DFT results

r2SCAN+rVV10 gives the reaction O-H* + ZnEt2 → O-ZnEt* + C2H6 (first ligand exchange) on TiN(111) with a complete O monolayer in place of the next N and H on 33% of the O sites (slab model with a 0.93 nm² lateral cell) (remark: this method missed its lab check on barriers) an activation barrier (from the adsorbed state) of 0.13 eV, a transition-state energy (relative to the separated reactants) of -0.66 eV, a reverse barrier (from the adsorbed products) of 1.50 eV and an overall barrier (largest rise from any state to a later one, desorption included) of 0.33 eV.
TASK on r2SCAN geometries predicts that cubic SrTiO3 (Pm-3m) containing 6.2×10²⁰ cm⁻³ substitutional Y on Sr sites (3.7% site fraction) (periodic dopants in the neutral charge state, lattice vectors of the r2SCAN-relaxed undoped host, spin-orbit effects omitted) (remark: not checked against measurements; forms that distort the whole host were lower) has a Fermi level above the conduction band edge of 0.103 eV.
rev-vdW-DF2 gives substrate-free 1L 2H-MoTe2 with one Br adatom (remark: not checked against measurements) a formation energy when neutral (from solid Br) of 0.31 eV.
r²SCAN gives an O atom (bonded to 2 In and 2 Zn; 2.89 Å from the defect) at interstitial H (charge -1; as H on metal; nearest metals Zn at 1.6 Å, Zn at 1.8 Å, Zn at 2.9 Å, In at 2.9 Å and In at 3.1 Å) in amorphous indium zinc oxide with an atomic In:Zn ratio of 2:1 (remark: such values missed their lab check; a learned potential made the glass; usually not the lowest form at this charge) a quadrupole coupling C_Q of ¹⁷O of 1.68 MHz and a field-gradient asymmetry η of 0.14.
ωB97X-D3(BJ) gives the gas-phase reaction HfCl4 + Si(OCH3)(OSiH3)3 → Hf(CH3O)Cl3 + SiCl(OSiH3)3 (second reactant: a molecular model of a methoxy group; surface modeled: silica) a reaction entropy at 298 K and 1 bar of 11.8 J/(mol K).
HSE06-D3(BJ)//r2SCAN+rVV10 gives the ligand transfer F* + BCl3 → Cl* + BFCl2, which hands Cl to a top Zr atom (originally bonded to 5 F and 3 O; already with 1 Cl in place of as many F) on fluorinated monoclinic ZrO2(-111) surface at a F coverage of 18.0 nm⁻² (periodic surface cell, 1.33 nm² in area) (remark: r2SCAN+rVV10 missed its lab check on barriers; a lower path may exist; a surface atom is also pulled from its site; the starting surface has a lower form; the surface is metastable, as it has a lower form) an activation barrier (from the adsorbed state) of 0.86 eV, a transition-state energy (relative to the separated reactants) of 0.34 eV, a reverse barrier (from the adsorbed products) of 0.61 eV and an overall barrier (largest rise from any state to a later one, desorption included) of 0.86 eV.
HSE06 predicts that a Zn_Hf center in ordered Hf0.5Zr0.5O2 (space group No. 7) (net magnetization 0 μB (q = 0), 1 μB (q = -1)) (remark: one charge is never the lowest (negative U)) has a transition level above valence band (0/-1) of 1.79 eV and a transition level below conduction band (0/-1) of 3.83 eV.
r²SCAN gives a struck N lattice atom in GaN (space group No. 186) (B4 (wurtzite) structure, knock-on atom with 4 bonds to Ga, 192-atom box at 0 K, impulse tilted about 3° from one bond and directed towards its other end, 3° from aiming at a first neighbour, at 71° to the c axis, Ga atom at forward distance 1.9 Å and lateral offset 0.1 Å, one simulation with 29.7 eV initial kinetic energy) (remark: not checked against measurements) a potential energy over the perfect crystal's (at the trajectory's highest frame) of 25.36 eV.
HSE06 ΔSCF on r2SCAN geometries predicts that the B_Al–Ge_Al pair in AlN (charge +1, atom: B with 4 N at 1.64 to 1.78 Å, part of the defect) (remark: such values missed their lab check, which had only other elements) has a core-level B 1s binding-energy shift (relative to B on Al's site at charge 0) of 0.60 eV.
transition-state theory with Eckart tunneling on r2SCAN-D4//ωB97X-D3(BJ) predicts that the exchange reaction WH(CH3)5(g) + AlH3(g) → WH2(CH3)4(g) + AlH2(CH3)(g) (remark: not checked against measurements; in ωB97M-V at 300 °C it's limited by collisions, so only an upper bound; overstated, as the saddle lies below the reactants; the pair may be trapped as a complex) has a log10 of the rate constant in cm³ molecule⁻¹ s⁻¹ (100 °C, high-pressure limit) of -9.4, a log10 of the rate constant in cm³ molecule⁻¹ s⁻¹ (200 °C, high-pressure limit) of -9.3, a log10 of the rate constant in cm³ molecule⁻¹ s⁻¹ (300 °C, high-pressure limit) of -9.3 and a log10 of the rate constant in cm³ molecule⁻¹ s⁻¹ (400 °C, high-pressure limit) of -9.2.
optB88-vdW//rev-vdW-DF2 gives CHCCHCC* → CCCHCC* + H* on Al/Ru-terminated RuAl(110) (remark: not checked against measurements) a reaction energy (each species adsorbed separately) of 0.29 eV.
rev-vdW-DF2 on r2SCAN+rVV10 geometries predicts that one Ne atom in amorphous Zr2Al2O7 (at one cell's bottleneck, in a ring of 3 Al, 2 Zr and 5 O atoms, centred 1.2 Å from the nearest atom of the undisturbed glass, closest contact Ne to O 2.11 Å) (remark: not checked against measurements; a learned potential made the glass; bonds of the glass change; counted from a lower form of the glass) has a barrier to permeation (highest point of the easiest path through the glass, relative to the free gas) of 3.10 eV and a barrier to diffusion (highest point of the easiest path through the glass, relative to the lowest site) of 2.68 eV.
DD-RSH-CAM predicts that Ba on Nb's site in B-Nb2O5 (space group C2/c) has an emission width at 300 K (hole capture at charge -1) of 0.85 eV.
ωB97M-V/SMD//B3LYP-D4 predicts that the aqueous cleavage of the Si-Ge bond of Si(GeH3)(OH)2-GeH3 (a cluster model of SiGe) by HF2⁻ (4 further explicit waters, etchant at 1 mol/L, associative path) (remark: this method missed its lab check; ωB97M-V's barriers for Ge and SiGe are far above those from measured etch rates) has a Gibbs energy barrier at 25 °C (largest rise from the reactants or any minimum reached first) of 43.2 kJ/mol, a log10 of the Eyring rate per bond in s⁻¹ (25 °C, 1 mol/L of etchant) of 5.2 and a log10 of the second-order Eyring rate constant per bond in L mol⁻¹ s⁻¹ (25 °C, dilute limit) of 5.2.
HSE06 predicts that a Si_P center in ordered In0.25Al0.75P (space group No. 215) (ordered phase of the alloy) (remark: not checked against measurements) has a highest stable charge of 1 e and a lowest stable charge of -1 e.
r²SCAN gives the substitutional-interstitial Mn-O pair (Mn on the Co site) in Co (space group No. 225) (108-site supercell, 3.98 Å separation, 1 shared host neighbour, O coordinated by 6 Co, parallel moments) a shortest O-Co distance of 1.92 Å.
PBEsol (partly with r2SCAN force constants) + T-matrix and Boltzmann transport gives a Ni_i center in α-Al2O3 (space group No. 167) (direction-averaged, at a neutral defect density of 1e20 cm^-3) (remark: the same calculation in r2SCAN missed its lab check) a lattice thermal conductivity at 200 K of 35.5 W/(m K), a lattice thermal conductivity at 400 K of 18.6 W/(m K) and a lattice thermal conductivity at 600 K of 13.1 W/(m K).
HSE06 on r2SCAN geometries predicts that Fe_i in amorphous Si3N4 (ensemble mean over amorphous models, lowest-energy site in each) (remark: not checked against measurements; a learned potential made the glass; the guest binds to a flaw of the glass in some cells) has a transition level above valence band (+2/+1) of 2.15 eV.
ωB97M-V with measured sublimation enthalpies gives the reaction 3 MoO2Cl2(g) + 2 (CH3)2NNH2(g) → Mo(s) + 2 MoOCl3(g) + 4 CO(g) + 8 H2(g) + 2 N2(g) (remark: this method missed its lab check) a reaction enthalpy at 298 K of 2.66 eV.
r²SCAN predicts that an unsupported 1.67-nm-thick nanosheet with (100) faces, made of PtAl2 (space group No. 225) (11-atomic-layer slab with two Al-terminated surfaces) (remark: not checked against measurements) has an excess energy over the bulk crystal (0 K, surplus atoms referred to Al metal) of 0.179 eV/atom and an excess energy per nominal surface area (0 K, surplus atoms referred to Al metal) of 1.40 J/m².
PBEsol gives the band of the antisymmetric C-H stretch of CH3 bonded to Si (6 modes per cell) at the reacting site before the step O-SiMe3* + SiCl4 → O-SiCl3* + SiMe3Cl (earlier: SiMe3(NMe2) binds at O-H and loses NMe2 as HNMe2) on Q³ α-cristobalite SiO2(101) surface (4.9 SiOH nm⁻²) (computational cell 1.6 nm² in area) (remark: not checked against measurements; rough, from few k-points) an infrared intensity (per cell, summed over both in-plane directions) of 15 km/mol.
harmonic transition-state theory on optB88-vdW//rev-vdW-DF2 gives the reaction HfCp(NH)Cl3* → Hf(HCl)CpNCl2* on Hf/N-terminated HfN(100) (remark: the same calculation in rev-vdW-DF2 missed its lab check on barriers; an adsorbate's ring lies on the surface, and has nearly left its metal; probably too high; no saddle, and the path may rise further) a log10 of the backward rate constant in s⁻¹ (300 °C) of 9.7.
PBEsol ΔSCF on r2SCAN geometries gives an added Si atom (bonded to 4 O at 1.62 to 1.66 Å; 3.2 Å into the orthorhombic Hf0.5Zr0.5O2 from the electrode's outer plane that the polarization points away from) at Si on Zr's site (3.2 Å into the orthorhombic Hf0.5Zr0.5O2 from the electrode's outer plane that the polarization points away from) in a stack of TiN(111)/o-Hf0.5Zr0.5O2/TiN(111) capacitor with 5.6 excess O atoms/nm² (remark: atoms' shifts narrowly missed their lab check; one small model of the interface; the oxide has a head-to-head domain wall; the oxide's binding energies are probably too high) a core-level Si 2p binding energy (from the Fermi level, calibrated to one measured line) of 103.05 eV.
r2SCAN+rVV10 on r2SCAN geometries predicts that Co_i in amorphous Sc2O3 (q = 0, mean over supercells) (remark: not checked against measurements; a learned potential made the glass; a lower path may be missing) has a barrier to migrate 10 Å from its lowest site of 1.74 eV.
LC-ωPBE-D3(BJ)/SMD//B3LYP-D4 gives the H3PO4-facilitated splitting of the Si–N linkage of Si(NHSiH3)3-NH2 (a molecular model of silicon nitride) by water in aqueous media (3 additional explicit waters, etchant concentration 1 mol/L, associative mechanism, alternative to the lowest-energy path located) (remark: this method missed its lab check; ωB97M-V's Si-N barriers are far below those from measured etch rates) a Gibbs energy barrier at 25 °C (largest rise from the reactants or any minimum reached first) of 36.2 kJ/mol.
ωB97M-V//r2SCAN+rVV10 gives ZrCp(NMe2)3 adsorbed on Ge(100)-(2×1), with one OH and one H on each dimer, and every OH on the same side of the row (coverage 0.78 per nm², reacted: ZrC11H25N3O (with H2O from the surface, on Ge)) (remark: not checked against measurements; other products may be lower) a reactive adsorption energy from the gas (negative if exothermic) of -2.25 eV.
HSE06 + one-dimensional multiphonon theory gives a H_i center in zircon-type ZrSiO4 (net magnetization 0 μB (q = +1), 1 μB (q = 0)) (remark: one charge is never the lowest (negative U); from an extrapolated curve; near or past the s-wave limit, so it only shows fast capture; such values missed their lab check badly, and real capture can be far faster) a direct multiphonon capture cross-section at 300 K (electron capture at charge +1) of 6.4e-14 cm², a direct multiphonon capture cross-section at 150 K (electron capture at charge +1) of 1.4e-13 cm², a direct multiphonon capture cross-section at 450 K (electron capture at charge +1) of 3.9e-14 cm², a direct multiphonon capture coefficient at 300 K (electron capture at charge +1) of 3.6e-07 cm³/s and an activation energy of the capture cross-section near 300 K (electron capture at charge +1) of -0.03 eV.
r2SCAN + T-matrix and Boltzmann transport gives a Se_N center in β-Si3N4 (space group No. 176) (N site at Wyckoff 2c (3-fold axis), q = -1, without phonon–carrier scattering, defect density 1e20 cm⁻³) (remark: this method missed its lab check on dopants that give free carriers; the defect's scattering is probably a little low; this method makes the pure crystal's conductivity far too high) a mean phonon-defect scattering rate (2 THz) of 1.7 ns⁻¹, a mean phonon-defect scattering rate (3 THz) of 24 ns⁻¹, a mean phonon-defect scattering rate (4 THz) of 200 ns⁻¹, a mean phonon-defect scattering rate (6 THz) of 180 ns⁻¹, a mean phonon-defect scattering rate (8 THz) of 170 ns⁻¹ and a mean phonon-defect scattering rate (12 THz) of 160 ns⁻¹.
optB86b-vdW on r2SCAN geometries predicts that Na on Mo's site in MoN (space group Pnma) (rich limits set by the pure elements or spontaneous vacancies, ignoring other compounds) (remark: not checked against measurements; the perfect host can distort, which makes this less sure) has a solution energy (Mo-rich, Na from bulk Na) of 0.86 eV and a solution energy (N-rich, Na from bulk Na) of -0.21 eV.
r2SCAN+rVV10//rev-vdW-DF2 predicts that the reaction Si2Cl6* → 2 SiCl3* on Si-terminated NiSi2(111) precovered with 5.2 CO per nm² (1.15 nm² cell) (remark: the same calculation in rev-vdW-DF2 missed its lab check on clean surfaces' barriers; only an estimate, as no saddle converged) has an activation barrier from the adsorbed reactant of 1.23 eV and an energy of the transition state relative to the gas-phase reactant of 0.58 eV.
RPBE-D3//r2SCAN+rVV10 predicts that NF3/GaAs(110), clean surface (coverage 0.74 per nm², reacted: split into NF (on As and Ga) and 2 × F (on Ga), 2 F-N bonds opened) (remark: the same calculation in r2SCAN+rVV10 missed its lab check; other products may be lower) has a reactive adsorption energy from the gas (negative if exothermic) of -3.55 eV.
optB86b-vdW on r2SCAN geometries predicts that vanadium impurity atoms dissolved in TiB2 (space group No. 191) (chemical potentials bounded by the elemental phases or spontaneous vacancy formation, competing compounds not considered) (remark: the same calculation in r2SCAN missed its lab check; may not be converged with the cell's size; this route is in doubt) has an equilibrium activation energy of diffusion by Ti vacancies, from its most stable site (Ti-rich) of 11.12 eV and an equilibrium activation energy of diffusion by Ti vacancies, from its most stable site (B-rich) of 7.83 eV.